Computed values

formula & theory & calculated Eg [eV] \\
\hline
γ-NaBH₄ & HSE06 hybrid DFT & 7.85 \\